Computed values

When IrO6Pt2 (space group Pnnm, No. 58) is calculated with r²SCAN, the mass density is 11.66 g/cm3, the decomposition energy ΔEd (compound minus competing phases) is 21 meV/atom, the energy of cohesion is 4.66 eV per atom and the D(EF) is 0.05 per eV per atom.

We ran r²SCAN+U+rVV10 on HfLa2NiO6 (space group P21/c, No. 14) and found that its mass density is 7.83 g/cm3.

We ran r²SCAN on GeNbO4 (space group P-1) and found that its mass density is 4.11 g/cm3, its decomposition energy ΔEd (compound minus competing phases) is 34 meV/atom and its energy of cohesion is 5.95 eV per atom.

We ran r²SCAN+rVV10 on Al2MgSe4 (space group P2, No. 3) and found that its mass density is 4.00 g/cm3 and its energy of cohesion is 3.91 eV per atom.